Calculated properties

[r2SCAN+rVV10] Ca4MgSe5 [R-3m], (10-17) surface, ending in half a plane of Se over Ca, Se, Ca, Se and Mg: outer atoms move out from slab middle (Se) = 0.25 Å
[r2SCAN] double perovskite Ca2AlTaO6(010) surface, terminated by 2 O, with Ca beneath, from the bulk band edges: ionization energy = 7.18 eV
[r2SCAN] Mn3 Sn2(001) surface [Pnma], Sn-terminated, with 2 Mn beneath: work function = 4.25 eV
[HSE06] N4 Si1 Sn1 Zn2 [Pmn21], C_N defect, 4b site (0.22, 0.82, 0.89) (remark: further charges may be stable): transition level above valence band (0/-1) = 1.09 eV, transition level below conduction band (0/-1) = 1.47 eV
[r2SCAN+rVV10] Bi1 Se2(20-3) surface [C2/m], Se-terminated, with Se and Se beneath, from the bulk band edges: electron affinity = 4.90 eV
[r2SCAN] ZrRu3C [Pm-3m], (100) surface, ending in ZrRu over Ru2C and, on the other side, ending in Ru2C over ZrRu: mean surface energy = 2.58 J/m², mean tensile surface stress averaged over directions = 2.9 N/m
[r2SCAN] rock-salt MgSe(210) surface [Fm-3m], MgSe-terminated, with MgSe beneath: surface energy = 0.61 J/m2
[HSE06] Si, Sn_Si-Al_Si (remark: Al_Si–Sn_Si(+1) may not be converged; Al_Si–Sn_Si(0) may not be converged; at or just beyond a band edge in HSE06): transition level above valence band (+1/0) = -0.04 eV, transition level below conduction band (+1/0) = 1.18 eV